DFT results

1. ZnAl₆SnN₈ (Pm, No. 6), point defect C_N (site 4 of 6), 1 in every 16 substituted: LAK net spin moment of the cell 0.998 μB, largest spin moment on one atom 0.169 μB